{"formula": "GdFe2 intermetallic", "sg": "Fd-3m", "experimental value": "saturation moment per atom 1.12 μB (C15)", "xc": "r2SCAN meta-GGA", "remark": "not the ground state", "magnetization M [μB per atom]": 3.69}
{"formula": "FePd2Cu intermetallic", "sg": "Fmmm", "xc": "vdW-DF-cx", "magnetization M [μB per atom]": 0.94}
{"formula": "SbCrF6", "sg": "R-3", "xc": "DFT (PBEsol)", "magnetization M [μB per atom]": 0.38}
{"formula": "Fe2BiSbO8", "sg": "Immm", "case": "+1.6% uniaxial strain parallel to [100]", "xc": "TASK", "magnetization M [μB per atom]": 0.00}